| formula | symmetry | case | functional | result | measured |
|---|---|---|---|---|---|
| NiCu3 | R-3m, No. 166 | (11-20)-oriented surface, 3.7 Å thick | DFT-r2SCAN | density of states within about 0.2 eV of the Fermi energy 0.757 states/eV per atom | - |
| alpha-quartz silica | P3221, No. 154 | (0001)-oriented surface, 7.3 Å thick | DFT-PBEsol | electron affinity 4.9 eV | SiO2 (amorphous): electron affinity = 0.9 eV (300 K, approximate) |